DFT-r2SCAN run on CaMn2P2 (0001) (P-3m1, no. 164), a half-occupied layer of Ca termination above P (remark: The ionisation energy lies outside the usual range, so it may be wrong) finished: surface formation energy = 1.3 J m-2
DFT-r2SCAN run on YbPd2Si2 (103) (I4/mmm, no. 139), Pd termination above Si finished: surface formation energy = 1.3 J m-2
DFT-r2SCAN run on V3Te (110) (Pm-3n, no. 223), a half-occupied layer of Te termination above V finished: surface formation energy = 1.7 J m-2
DFT-r2SCAN run on Zr5Ge3N (10-10) (P63/mcm, no. 193), Ge termination above Zr finished: surface formation energy = 1.9 J m-2
DFT-r2SCAN run on YRh2B2C (101) (I4/mmm, no. 139), a half-occupied layer of Y termination above Rh finished: surface formation energy = 2.0 J m-2
DFT-r2SCAN run on UCo (100) (I213, no. 199), Co termination above U finished: surface formation energy = 2.4 J m-2
DFT-r2SCAN run on Sr2PdZn3Ga4 (112) (P-4m2, no. 115), ZnGa termination above Sr2PdZnGa2 finished: surface formation energy = 0.8 J m-2
DFT-r2SCAN run on TiNiGe (001) (Pnma, no. 62), Ni termination above Ge finished: surface formation energy = 2.4 J m-2
r2SCAN+rVV10 run on Cu5Sn2Te7 (C2), (001) surface, ending in half a plane of Cu over Te finished: surface formation energy = 0.6 J m-2
DFT-r2SCAN run on FePt2Zn (100) (P4/mmm, no. 123), a half-occupied layer of FeZn termination above 2 Pt finished: surface formation energy = 2.0 J m-2
DFT-r2SCAN run on Ba2InIrO6 (100) (C2/m, no. 12), BaO (out of Ba2InIrO) termination above 2 O, BaInIr (out of Ba2InIrO) and O finished: surface formation energy = 1.0 J m-2
DFT-r2SCAN run on ScRhGe (100) (Pnma, no. 62), Sc termination above Rh finished: surface formation energy = 1.9 J m-2
r2SCAN+rVV10 run on Ba3SnP3 (P21/c), (001) surface, ending in Ba over Ba and Sn finished: surface formation energy = 0.7 J m-2
r2SCAN+U+rVV10 run on CdCl2-type nickelous iodide (10-110), I termination above Ni finished: surface formation energy = 0.2 J m-2
DFT-r2SCAN run on MnFeSi2 (100) (P21, no. 4), FeSi termination above Si finished: surface formation energy = 1.9 J m-2
DFT-r2SCAN run on ScRhZn4 (110) (F-43m, no. 216), a half-occupied layer of Zn termination above ScRhZn2 finished: surface formation energy = 1.7 J m-2